{"formula": "gaseous BCl2(OSiMe3)", "case": "name: dichloro(trimethylsiloxy)borane", "xc": "CCSD(T)//ωB97X-D3(BJ)", "remark": "not checked against measurements; the ion is at best metastable", "vertical photodetachment energy of the anion [eV]": 1.54}
{"formula": "gaseous V(SiH3)3", "case": "name: tris(silyl)vanadium", "xc": "B2GP-PLYP-D3(BJ)//ωB97X-D3(BJ)", "remark": "not checked against measurements", "E(neutral) − E(anion) at the rearranged anion geometry [eV]": 3.31}
{"formula": "gaseous WI6", "case": "name: tungsten hexaiodide", "xc": "CCSD(T)//ωB97X-D3(BJ)", "remark": "not checked against measurements; this method's vertical and adiabatic electronic energies are in an impossible order, so at least one is poor; probably a little low, as the bonds to iodine come out too short", "vertical photodetachment energy of the anion [eV]": 4.02}
{"formula": "gaseous MoCl5(SH)", "case": "name: pentachloro(sulfanyl)molybdenum", "xc": "CCSD(T)//ωB97X-D3(BJ)", "remark": "not checked against measurements; a large triples correction", "vertical photodetachment energy of the anion [eV]": 4.64}
{"formula": "gaseous CoMe(CO)3", "case": "name: tricarbonyl(methyl)cobalt", "xc": "CCSD(T)//ωB97X-D3(BJ)", "remark": "not checked against measurements; spin-contaminated", "vertical photodetachment energy of the anion [eV]": 2.46}
{"formula": "gaseous Ru(CO)(PMe3)", "case": "name: carbonyl(trimethylphosphine)ruthenium", "xc": "CCSD(T)//ωB97X-D3(BJ)", "remark": "not checked against measurements; spin-contaminated", "vertical photodetachment energy of the anion [eV]": 0.98}